Task: estimate the r²SCAN result for Ca-doped polar orthorhombic HfO2 (Pca2₁) with Ca on 3.12% of cation sites and charge-compensating vacancies on 1.56% of O sites (clamped to the polar phase's (111) plane at -1% biaxial strain, in its own lowest orientation, one quasi-random Hf31CaO63 cell) (remark: not checked against measurements).
Answer: shortest lattice parameter of the pseudocubic cell 5.018 Å, intermediate-length cell edge in the pseudocubic setting 5.063 Å and largest of the three pseudocubic cell lengths 5.227 Å

Task: estimate the transition-state theory on ωB97M-V//PBE0-D3(BJ) result for the gas-phase reaction Zr(nBu)Cl3 → ZrHCl3 + C4H8 (C4H8: 1-butene) (remark: not checked against measurements; the saddle lies below the separated products).
Answer: common logarithm of the unimolecular rate coefficient in the high-pressure limit (s⁻¹), 200 °C 0.7, common logarithm of the unimolecular rate coefficient in the high-pressure limit (s⁻¹), 300 °C 2.8 and common logarithm of the unimolecular rate coefficient in the high-pressure limit (s⁻¹), 400 °C 4.3

Q: What does r²SCAN+rVV10 give for the reaction SiH3CH3(g) → SiH2CH3* + H* (dissociative adsorption) at the two atoms of the upper terrace's last dimer (bare Si and bare Si) on Si(001)-(2×1):H surface with SB steps of the rebonded type, bare only at the reaction site (4.73 nm² cell)?
A: The zero-point energy correction to the activation energy from the adsorbed state is -0.01 eV, the ZPE(TS) − ZPE(separated reactants) is 0.01 eV, the ΔZPE_ads before reaction is 0.02 eV and the zero-point energy correction to the reaction energy from the separated reactants to the product is 0.04 eV.

Q: What does ωB97M-V//ωB97X-D3(BJ) give for gaseous BCl(OH)2 (name: chlorodihydroxyborane) (remark: not checked against measurements)?
A: The vertical ionization energy is 12.07 eV and the AIE is 11.38 eV.

Task: estimate the ωB97M-V//ωB97X-D3(BJ) result for gaseous GaH3(NMe3) (name: trihydrido(trimethylamine)gallium) (remark: the ion is at best metastable).
Answer: contribution of gallium 4p atomic orbitals to the molecular orbital holding the excess electron in the dissociated anion 81 %, contribution of gallium 4s atomic orbitals to the molecular orbital holding the excess electron in the dissociated anion 9 %, contribution of hydrogen 1s atomic orbitals to the molecular orbital holding the excess electron in the dissociated anion 7 % and spatial extent (rms radius) of the excess-electron orbital in the fragmented anion 2.2 Å

Q: What does transition-state theory on r²SCAN+rVV10 give for the reaction SiH3CH3(g) → SiH2CH3* + H* (dissociative adsorption; SiH2CH3 goes to the Ge atom and H to the Si atom) at the two atoms of one dimer (bare Si and bare Ge) on clean Si(001) 2×1 (2.36 nm² cell) (remark: this method missed its lab check on barriers)?
A: The log10 of the rate coefficient in s⁻¹ for crossing the barrier out of the adsorbed state at 800 °C is 10.5 and the log10 of the rate coefficient in s⁻¹ for crossing the barrier out of the adsorbed state at 1000 °C is 10.8.

Task: estimate the r²SCAN+rVV10 result for layered hexagonal (held flat) Al0.67Sc0.33N with La on 8.33% of the cation sites (clamped to the wurtzite phase's (0001) plane at -1% biaxial strain, one quasi-random Al28Sc16La4N48 cell) (remark: not checked against measurements).
Answer: unit-cell dimension a 3.296 Å and c-axis length 4.726 Å

Task: estimate the optB88-vdW//rev-vdW-DF2 result for a single O atom bound to the Ru(0001) slab already carrying 1.3 C2H5C5H4 fragments per nm² (1.59 nm² cell) (remark: the same calculation in rev-vdW-DF2 missed its lab check on clean surfaces).
Answer: formation energy relative to H2O(g) and H2(g) -0.72 eV

Task: estimate the r²SCAN + one-dimensional multiphonon theory with HSE06 coupling result for oxygen-site carbon in beta-Ga2O3 in C2/m, monoclinic (on the O site with 3 Ga neighbours at a mean 1.91 Å, net spin 0 μB at charge +2 and 1 μB at charge +1, in a metastable form at charge +1) (remark: one charge is never the lowest (negative U); such values missed their lab check badly, and real capture can be far faster).
Answer: direct multiphonon electron capture cross-section at 300 K, charge state +2 6.6e-14 cm²

Task: estimate the ωB97X-D3(BJ) result for gaseous RuH2(PF3)4⁺ (doublet, cation of: dihydridotetrakis(trifluorophosphine)ruthenium).
Answer: minimum P-Ru-P angle 98 ° and widest P–Ru–P angle 115 °

Q: What does rev-vdW-DF2 give for the reaction Ti(CH3CH(CH3)O)3(CH3C(CH3)O)* → Ti(CH3CH(CH3)O)3* + CH3C(CH3)O* on N/Ti-terminated TiN(100) (remark: this method puts whole depositions too far uphill)?
A: The reaction energy relative to isolated adsorbed species, without coadsorbate interactions is 1.23 eV.

Task: estimate the transition-state theory on r²SCAN+rVV10 result for WCl5 adsorbed on a full inhibitor layer of aniline (bound by aniline + OH* → C6H6N* + H2O; 4.5 per nm²), less one molecule per cell, on a-Al2O3 with a surface OH coverage of 7.2 per nm² (1.11 nm² cell, gas at 10 Pa) (remark: not checked against measurements; one patch of a glass that a learned potential made; the slab has a lower form; with estimated vibrations).
Answer: log₁₀ of the equilibrium fractional surface coverage of the undissociated molecule at 400 °C, reactions excluded -8.6

Q: What does LAK + defect scattering theory give for silicon-site aluminum in Mo3Si in Pm-3n, cubic (remark: not checked against measurements)?
A: The dilute-limit defect resistivity per at.% is 0.532 μΩ cm per at.%.

Q: What does unimolecular rate theory on ωB97M(2)//PBE0-D3(BJ) give for gaseous CH3N(CH3)CH2CHCH2 (10 Pa in 100 Pa of N2) (remark: the same calculation in ωB97M-V missed its lab check on main-group rates; faster routes may be missing)?
A: The log10 of an upper bound on the total one-step unimolecular decomposition rate in s⁻¹ at 100 °C is -19.1, the log10 of an upper bound on the total one-step unimolecular decomposition rate in s⁻¹ at 200 °C is -11.0, the log10 of an upper bound on the total one-step unimolecular decomposition rate in s⁻¹ at 300 °C is -5.6, the log10 of an upper bound on the total one-step unimolecular decomposition rate in s⁻¹ at 400 °C is -1.9 and the T(k_tot,upper = 0.01 s⁻¹) for one-step unimolecular decomposition is 395 °C.

Q: What does r²SCAN+rVV10//rev-vdW-DF2 give for the reaction Mo(PhEt)* → Mo(cyclo[C(CHCH3)CHCHCHCHCH])* + H* on Mo(321) (PhEt: ethylbenzene) (remark: this method puts whole depositions too far uphill)?
A: The reaction energy relative to isolated adsorbed species, without coadsorbate interactions is -0.63 eV.

Task: estimate the r²SCAN result for an O atom (bonded to 1 In, 2 Ga and 1 Zn at 1.87 to 2.22 Å) in low-density amorphous structure of InGaZnO4 at 5.53 grams per cubic centimetre (defect-free, quenched sample 1) (remark: such values missed their lab check; a learned potential made the glass).
Answer: ¹⁷O C_Q -2.66 MHz and electric-field-gradient (EFG) asymmetry η 0.86

Task: estimate the HISS result for Ge on Si's site next to a vacancy of N in β-Si3N4 in P63/m (on the N site with 3 Si neighbours at a mean 1.73 Å, net spin 0 μB at charge +1 and 1 μB at charge 0, in a metastable form at charge +1).
Answer: offset ΔQ of the potential energy curve minima for charge states +1 and 0 2.63 amu^½ Å and maximum atomic displacement between charge states +1 and 0 0.37 Å

Task: estimate the HSE06-D3(BJ)//r²SCAN+rVV10 result for the etch step (*O)3Si(CH3) + HCl(g) → (*O)2SiCl(CH3) + *OH (HCl breaking the Si-O back bond) on amorphous SiO2 with 4.1 Si-CH3 per nm² (at the Si that starts bonded to O at 1.61, O at 1.64, O at 1.66 and C at 1.84 Å, whose 1.66 Å bond breaks, 1.45 nm² cell) (remark: not checked against measurements; may include the release of crowding strain; one patch of a glass that a learned potential made; one site of one small amorphous model).
Answer: product energy relative to the separated reactants -1.05 eV

Task: estimate the RPBE + defect scattering theory result for cobalt-site iridium in CoSi2 in Fm-3m, cubic (remark: not checked against measurements).
Answer: dilute-limit defect resistivity per at.% 2.81 μΩ cm per at.%

Q: What does r²SCAN give for a copper–nitrogen defect pair (Cu_i–N_O) in monoclinic HfO2 (in its lowest form at each charge) (remark: not checked against measurements)?
A: The lowest eigenvalue of the elastic dipole tensor in charge state +2, with the Fermi level at the VBM (positive for lattice expansion) is 2.8 eV, the P2 (principal elastic dipole components ordered P1 ≤ P2 ≤ P3, positive = expansive), q = +2, EF = E_VBM is 9.8 eV and the P1 in the +2 charge state for EF = Ev (elastic dipole principal values ordered P1 ≥ P2 ≥ P3, positive for dilatation of the crystal) is 14.8 eV.

Task: estimate the BEEF-vdW on rescaled rev-vdW-DF2 geometries result for Si-terminated tetragonal MoSi2(112) with subsurface interstitial O (the most weakly bound atom of an adsorbed layer of 4.8 O atoms/nm² (4 per cell), with the others left on the surface, most stable site 2.15 to 4.3 Å deep) (remark: the same calculation in rev-vdW-DF2 missed its lab check on pure metals; a host atom moved far off its site).
Answer: energy referenced to oxygen adsorbed on the surface 3.68 eV

Q: What does r²SCAN give for an O atom (bonded to 2 In and 1 Zn; 3.18 Å from the defect) at interstitial H (charge -1; as H on metal; nearest metals Zn at 1.7 Å, Zn at 1.7 Å, In at 3.0 Å, In at 3.2 Å and Ga at 3.3 Å) in amorphous In-Ga-Zn oxide (In:Ga:Zn = 3:1:2) (remark: such values missed their lab check; a learned potential made the glass; the structure isn't a minimum in HSE06; usually not the lowest form at this charge; includes a lasting rearrangement of the glass)?
A: The ¹⁷O C_Q is 4.03 MHz and the electric-field-gradient (EFG) asymmetry η is 0.83.

Task: estimate the transition-state theory with Eckart tunneling on ωB97M-V//ωB97X-D3(BJ) result for the gas-phase reaction RuO4 + Si(OH)(OSiH3)3 → RuO3(OSi(OSiH3)3)(OH) (second reactant: a molecular model of a lone silanol; surface modeled: silica) (remark: not checked against measurements).
Answer: log10 of the ratio of reaction rate to collision rate at 100 °C in the high-pressure limit -21.8, log10 of the ratio of reaction rate to collision rate at 200 °C in the high-pressure limit -18.5, log10 of the ratio of reaction rate to collision rate at 300 °C in the high-pressure limit -16.3 and log10 of the ratio of reaction rate to collision rate at 400 °C in the high-pressure limit -14.8

Q: What does ωB97M-V//ωB97X-D3(BJ) give for the unimolecular decomposition of the free MoO2ClI cation to O + MoOClI⁺ (remark: not checked against measurements; includes a large, rough spin-orbit shift)?
A: The D(0 K) is 4.76 eV.

Q: What does optB88-vdW//rev-vdW-DF2 give for CH3C(N)NC(CH2)CO/Cu(111) (remark: the same calculation in rev-vdW-DF2 missed its lab check)?
A: The formation energy relative to CH4(g), H2O(g), NH3(g) and H2(g) is 8.05 eV.

Task: estimate the r²SCAN+rVV10 result for originally bare AlN(10-10) in which 1.1 N per nm² were replaced by 3 F apiece (0.93 nm² cell).
Answer: E_vac(modified) − E_vac(unmodified), each relative to the potential deep in the slab 1.21 eV

Q: What does ωB97M-V//ωB97X-D3(BJ) give for the gas-phase dissociative electron attachment e⁻ + AcOnBu → CH3CH2CH2CH2OCO⁻ + CH3 (parent molecule: butyl acetate) (remark: not checked against measurements)?
A: The thermochemical reaction threshold ΔE(0 K) is 2.62 eV.

Task: estimate the PBE0-D3(BJ)//ωB97X-D3(BJ) result for the gas-phase dissociative ionization e⁻ + Rh(C5Me5)(CO)2 → Rh(C5Me5)(CO) + CO⁺ + 2 e⁻ (remark: not checked against measurements; a ground state's spin is unsure).
Answer: thermochemical reaction threshold ΔE(0 K) 16.40 eV

Task: estimate the r²SCAN+rVV10//rev-vdW-DF2 result for Ru(CH3CH(CH2)CH3)Cl(CO)3(ads) on RuAl(100) (Al termination) (remark: the same calculation in rev-vdW-DF2 missed its lab check).
Answer: formation energy referenced to solid Ru and gas-phase CH4, H2O, HCl and H2 6.38 eV

Q: What does PBE0-D3(BJ)//ωB97X-D3(BJ) give for the gas-phase ion-pair dissociation e⁻ + GaCl3(OH2) → GaCl2(OH2)⁺ + Cl⁻ + e⁻ (remark: not checked against measurements)?
A: The thermochemical reaction threshold ΔE(0 K) is 7.75 eV.

Task: estimate the ωB97X-D3(BJ) result for gaseous MoSCl4⁻ (doublet, anion of: tetrachlorosulfidomolybdenum).
Answer: Mo–S distance 2.058 Å, center-to-ligand Mo-Cl separation 2.336 Å, minimum Cl-Mo-Cl angle 86 °, widest Cl–Mo–Cl angle 148 ° and Cl–Mo–S angle 106 °

Q: What does r²SCAN give for an O atom (bonded to 1 Ga and 2 Zn; 1.95 Å from the defect) at interstitial H (charge +1; as a hydroxyl; nearest metals Zn at 2.2 Å, Zn at 2.5 Å, Zn at 2.5 Å, In at 2.7 Å and Zn at 3.1 Å) in non-crystalline In–Ga–Zn oxide with [In]:[Ga]:[Zn] = 1:1:2 (remark: such values missed their lab check; a learned potential made the glass)?
A: The ¹⁷O C_Q is 4.01 MHz and the electric-field-gradient (EFG) asymmetry η is 0.63.